DFT results

DFT-r2SCAN run on LiNi2P2 in I4/mmm finished: E_form = -0.6 eV atom⁻¹
DFT-PBEsol run on Ag4TeSe3S4 in P1 finished: E_form = 0.0 eV atom⁻¹
r2SCAN+rVV10 run on NbTaCCl2 in P3m1 finished: E_form = -1.2 eV atom⁻¹
rev-vdW-DF2 run on LiBBr4 in Cmcm finished: E_form = -0.8 eV atom⁻¹
DFT-r2SCAN run on defect wurtzite C2HN3 finished: E_form = 0.2 eV atom⁻¹
DFT-r2SCAN run on RbTaWO6 in P41 finished: E_form = -2.7 eV atom⁻¹
r2SCAN+rVV10 run on Al4In5Mg3C4 in P-3m1 finished: E_form = -0.1 eV atom⁻¹
DFT-r2SCAN run on Pb2NaCsTe3 in R3m finished: E_form = -0.8 eV atom⁻¹
DFT-r2SCAN run on Al2ScBO2 in P-3m1 finished: E_form = -2.1 eV atom⁻¹
DFT-r2SCAN run on TaGaZn2N4 in I-4 finished: E_form = -0.7 eV atom⁻¹
DFT-r2SCAN run on TiAgLaO4 in P4/nmm finished: E_form = -2.8 eV atom⁻¹
r2SCANh run on Re2B in P-3m1 finished: E_form = 0.1 eV atom⁻¹
DFT-r2SCAN run on ZnGeTeO6 in P312 finished: E_form = -1.4 eV atom⁻¹
DFT-r2SCAN run on LuTe in P-6m2 finished: E_form = -1.3 eV atom⁻¹
DFT-r2SCAN run on NaOCN in P63mc finished: E_form = -1.0 eV atom⁻¹
DFT-r2SCAN run on WAg2O4 in P31m finished: E_form = -1.4 eV atom⁻¹; vs experiment: WAg2O4 (phase not stated): formation enthalpy = -221.2 kcal/mol (298 K)